* gas-phase reaction Si(NMe2)3(OEt) → Si(NMe2)3 + OEt: PBE0-D3(BJ) Si-O distance to the leaving ligand in the reactant 1.647 Å, total Wiberg-Mayer bond order to the leaving ligand 0.74, relaxed force constant of the bond that breaks 439 N/m, Bader charge on the leaving ligand in the reactant -0.83 e, electronic dissociation energy to unrelaxed fragments 505 kJ/mol
* gaseous BMe2(NH2), name: aminodimethylborane: r2SCAN-D4//ωB97X-D3(BJ) (remark: this method's mean absolute error is over its lab check's limit) vertical ionization energy 10.16 eV
* bare Si(001)-(2×1) surface with rebonded SB steps, reaction PH3(g) → PH2* + H* (dissociative adsorption) at the two atoms of the upper terrace's last dimer (bare Si and bare Si), 4.73 nm² cell: HSE06-D3(BJ)//r2SCAN+rVV10 (remark: not checked against measurements; a bare dimer is flat rather than buckled in some state; the steps were kept buckled, though a level form with spins is lower in some methods) adsorption energy before reaction (negative if bound) -1.41 eV
* PbZrO3 (Pbam), Be on Pb's site, on the 4g site with 4 O neighbours at a mean 2.50 Å: DFT (r2SCAN) distance from the Be atom to its nearest neighbour, O (charge 0) 1.55 Å, displacement of the Be atom from the lattice site (charge 0) 1.37 Å, distance from the Be atom to its nearest neighbour, O (charge -2) 1.54 Å, displacement of the Be atom from the lattice site (charge -2) 1.52 Å
* the gas-phase dissociation Rh(C2H4)2 → Rh(C2H4) + C2H4: B2GP-PLYP-D3(BJ)//ωB97X-D3(BJ) (remark: not checked against measurements) bond dissociation energy at 0 K 1.55 eV
* gaseous Se(vinyl), name: vinylselenium: ωB97M-V without VV10//ωB97X-D3(BJ) (remark: not checked against measurements) mean static electronic polarizability 8.27 Å³
* amorphous Si3N4 with 4.3 F and 4.3 NH per nm², reaction Ru(tmm)(CO)3 → Ru(tmm)(CO)2* + CO (Ru(tmm)(CO)3 = tricarbonyl(trimethylenemethane)ruthenium), 1.16 nm² cell, gas at 10 Pa: transition-state theory on optB88-vdW//r2SCAN+rVV10 (remark: r2SCAN+rVV10 missed its lab check on sticking probabilities; its edge-sharing tetrahedra may be unusually reactive; one patch of a glass that a learned potential made; the slab has a lower form; with estimated vibrations) log10 of the net rate per site in s⁻¹, ignoring competing reactions (150 °C) -12.7, log10 of the net rate per site in s⁻¹, ignoring competing reactions (250 °C) -10.2, log10 of the net rate per site in s⁻¹, ignoring competing reactions (350 °C) -8.5, log10 of the net rate per site in s⁻¹, ignoring competing reactions (450 °C) -7.3
* the reaction Ni(PF3)2* → Ni(PF3)* + PF3* on Al/Ni-terminated NiAl(110): rev-vdW-DF2 (remark: this method missed its lab check) activation barrier from the adsorbed reactant 0.54 eV
* quartz (silicon(IV) oxide) (P3₂21), B(O) defect: hybrid DFT (HSE06) (remark: this charge state isn't settled) distance from the B atom to its nearest neighbour, O (charge +3) 1.46 Å, displacement of the B atom from the lattice site (charge +3) 3.27 Å, distance from the B atom to its nearest neighbour, O (charge +1) 1.35 Å, displacement of the B atom from the lattice site (charge +1) 0.67 Å, distance from the B atom to its nearest neighbour, Si (charge 0) 1.93 Å, displacement of the B atom from the lattice site (charge 0) 0.33 Å
* amorphous indium gallium zinc oxide with an atomic ratio of In:Ga:Zn = 5:1:6, Zn atom (bonded to 4 O at 1.93 to 2.02 Å), defect-free, quenched sample 1: HSE06 on r2SCAN geometries (remark: such values missed their lab check; a learned potential made the glass; the sign means little, as η is near 1) quadrupole coupling C_Q of ⁶⁷Zn -15.0 MHz
* Cu(100)-supported Ir4 cluster, lowest flat-lying form: r2SCAN+rVV10 shortest Ir-Ir distance within the cluster 2.44 Å, shortest distance to a surface Cu atom 2.51 Å, net Bader charge on the cluster -1.00 e, net Hirshfeld spin moment on the cluster 3.6 μB, adhesion energy against the free cluster frozen in this shape (positive if bound) 11.34 eV
* gas-phase dissociative electron attachment e⁻ + SiF3(SMe) → SiF2(SMe) + F⁻: B2GP-PLYP-D3(BJ)//ωB97X-D3(BJ) (remark: not checked against measurements) thermochemical threshold energy at 0 K 3.44 eV
* gas-phase ion-pair formation e⁻ + AlMe(OH) → Al(OH)⁺ + CH3⁻ + e⁻: r2SCAN-D4//ωB97X-D3(BJ) (remark: not checked against measurements) thermochemical threshold energy at 0 K 10.38 eV
* dissociative electron capture by gaseous InCl₃(NH₃) to give InCl₂(NH₃)⁻ and atomic chlorine: r2SCAN-D4//ωB97X-D3(BJ) (remark: not checked against measurements) thermochemical threshold energy at 0 K 1.35 eV
* the gas-phase dissociation SiOCl → SiCl + O: ωB97M-V//ωB97X-D3(BJ) (remark: not checked against measurements) bond dissociation energy at 0 K 5.55 eV
* clean (0001) surface of cobalt, surface Co atom (bonded to 9 Co, and to N of the adsorbate; 0.2 Å above the adsorbate-free surface's top heavy atom) beside the adsorbed product of the step aniline → NHPh* + H* (aniline dissociates at a bond to H), coverage 1.19 per nm²: PBEsol ΔSCF on r2SCAN+rVV10 geometries (remark: its lab check passed, but had no case like this; the product may have lower forms; about the mean of a spin-split line) core-level Co 2p3/2 binding-energy shift (relative to the substrate's own line) -0.09 eV
* platinum (Fm3̄m), free-standing (110) slab, 0.69 nm thick,, 5 atomic layers, 300 K, current along [001]: PBEsol + non-self-consistent spin-orbit coupling (remark: not checked against measurements) ballistic conductance per width 9.86 G₀/nm, ballistic conductance per cross-sectional area 1.10 ×10¹⁵ S/m², ratio to the bulk's ballistic conductance per area 0.627, ratio to the bulk's conductivity (at the same constant relaxation time) 0.351
* InGaZnO₄ in a low-density amorphous state at 5.24 g/cm³, 24 Zn atoms, defect-free, quenched sample 7: LAK on r2SCAN geometries (remark: such values missed their lab check; a learned potential made the glass) mean size of the quadrupole coupling C_Q of ⁶⁷Zn (over all) 23.5 MHz, mean size of the quadrupole coupling C_Q of ⁶⁷Zn (over the 23 bonded to 4 O) 24.1 MHz
* elementary step CH₃CC* → CH₂CC* + H* on Si-terminated MoSi₂(101̄1) (hexagonal phase): r2SCAN+rVV10//rev-vdW-DF2 (remark: the same calculation in rev-vdW-DF2 missed its lab check) activation barrier from the adsorbed reactant 1.49 eV
* 4H-carborundum (P6₃mc), Si(C)-V(C), 4H polytype, charge +2, on the C site with 4 Si at 1.89 Å: DFT (r2SCAN) (remark: such values missed their lab check; the frozen core may make Si's shifts 10 to 20% too large) initial-state Si 2p binding-energy shift from the perfect crystal (one atom 1.3 Å from the defect's centre) 0.74 eV, initial-state Si 2p binding-energy shift from the perfect crystal (one atom 1.5 Å from the defect's centre) -1.65 eV, initial-state Si 2p binding-energy shift from the perfect crystal (one atom 2.6 Å from the defect's centre) 1.47 eV, initial-state Si 2p binding-energy shift from the perfect crystal (one atom 2.7 Å from the defect's centre, the 3rd highest in value of 3 sorts there) 0.13 eV, initial-state Si 2p binding-energy shift from the perfect crystal (one atom 2.7 Å from the defect's centre, the 2nd highest in value of 3 sorts there) 0.19 eV, initial-state Si 2p binding-energy shift from the perfect crystal (one atom 2.7 Å from the defect's centre, the highest in value of 3 sorts there) 1.61 eV
* pristine (001) facet of monoclinic-phase WO₃, ordered monolayer of the carboxylic acid C13H10O2 (R-COOH → RCOO* + H*, R = biphenyl-4-yl, H* on a surface anion), 3.69 molecules per nm², 2 per cell: optB88-vdW on rev-vdW-DF2 geometries (remark: this kind of calculation missed its lab check; such changes were mostly too negative; protons moved, so the layer isn't quite the equation's product) change in work function on coating (the step in the vacuum level, with no band bending) -2.32 eV
* reaction C₇H₇N₂⁺(aq) ⇌ C₇H₆N₂(aq) + H⁺(aq), ligand, in any protonation state: benzimidazole: ωB97M-V/SMD//B3LYP-D4 with no outer waters and a literature proton hydration energy (remark: this method missed its lab check; the method's mean absolute error on like measurements is 3.0 log units) pKa at 25 °C 2.7, standard Gibbs energy of reaction at 25 °C 15.6 kJ/mol
* Σ19 (331)[11̄0] STGB in fcc Ir: DFT (r2SCAN) (remark: not checked against measurements) work of separation 4.51 J/m²
* bare monoclinic-phase ZrO₂ (1̄11) substrate, C atom (bonded to H and 2 C) of intact adsorbed hexafluoroacetylacetone (enol), coverage 0.75 per nm²: r2SCAN ΔSCF on r2SCAN+rVV10 geometries (remark: not checked against measurements; at best metastable, as a reacted form is lower) core-level C 1s binding-energy shift (relative to C bonded to H and 2 C in gaseous Hhfac) -2.32 eV, initial-state part of the C 1s shift (relative to C bonded to H and 2 C in gaseous Hhfac) -0.82 eV, final-state (screening) part of the C 1s shift (relative to C bonded to H and 2 C in gaseous Hhfac) -1.50 eV
* (110) face of bare molybdenum, ordered monolayer of the alcohol C12H26O (R-OH → RO* + ½ H2, R = dodecyl), 4.09 molecules per nm², 2 per cell: rev-vdW-DF2 (remark: this kind of calculation missed its lab check) monolayer thickness (from the uncoated surface's top atom to the molecules', not counting H) 12.7 Å
* monoclinic hafnium(IV) oxide, Ti(Hf) defect, charge -1, spin 1/2, about C1 symmetry, nucleus: Ti with 7 O at 2.03 to 2.32 Å, part of the defect and with the most spin: PBEsol on HSE06 geometries (remark: transition-metal guests' couplings missed their lab check; the orbital term is left out, and may be large) axial ⁴⁷Ti hyperfine coupling b (A∥ = a + 2b) 14.6 MHz
* TiCl* on TiSi₂(131) (C54 phase, Si/Ti termination, cell with a < b < c): rev-vdW-DF2 (remark: this method missed its lab check) formation energy (against Ti(s), HCl(g) and H2(g)) -2.37 eV
* the gas-phase ion-pair formation e⁻ + Zn(OH)(dmap) → Zn(OH)⁻ + dmap⁺ (rearranged) + e⁻, dmap: 1-dimethylamino-2-propoxo: B2GP-PLYP-D3(BJ)//ωB97X-D3(BJ) (remark: not checked against measurements) thermochemical threshold energy at 0 K 7.52 eV
* the gas-phase ion-pair formation e⁻ + Si(NC4H8) → Si⁻ + NC4H8⁺ (rearranged) + e⁻, ligand: pyrrolidino: PBE0-D3(BJ)//ωB97X-D3(BJ) (remark: not checked against measurements) thermochemical threshold energy at 0 K 7.65 eV
* amorphous indium gallium zinc oxide with an atomic ratio of In:Ga:Zn = 1:3:2, O atom (neighbours Ga at 1.87 Å (which has 4 O), Zn at 1.99 Å (5 O), In at 2.13 Å (4 O); 5.29 Å from the defect) at an O vacancy (charge +1; the missing O was bonded to 2 Ga and 1 Zn; nearest metals Zn at 2.0 Å, Ga at 2.3 Å, Ga at 2.4 Å, Ga at 3.0 Å and In at 3.4 Å): HSE06 on r2SCAN geometries (remark: a learned potential made the glass; this form is never the stable one in HSE06) net s spin on the atom (in its PAW sphere) 0.012 electrons, net p spin on the atom (in its PAW sphere) 0.095 electrons
* clean (100) surface of TiN, reaction [C2H5O]* + Mo(PhEt)2 → [C2H5O]Mo(PhEt)* + PhEt (Mo(PhEt)2 = bis(ethylbenzene)molybdenum) at a full inhibitor layer of ethanol (bound by EtOH → C2H5O* + ½ H2; 6.7 per nm²), 1.78 nm² cell, gas at 10 Pa: transition-state theory on r2SCAN+rVV10 (remark: not checked against measurements; from a constrained structure, not a true saddle; its electronic state is in doubt; with estimated vibrations) log10 of the prefactor of the reaction from the adsorbed state in s⁻¹ (250 °C) 12.8, log10 of the rate constant of the reaction from the adsorbed state in s⁻¹ (250 °C) -18.5
* gas-phase dissociative ionization e⁻ + GeH2(SMe2) → GeH(SMe2) + H⁺ + 2 e⁻: B2GP-PLYP-D3(BJ)//ωB97X-D3(BJ) (remark: not checked against measurements) thermochemical threshold energy at 0 K 16.46 eV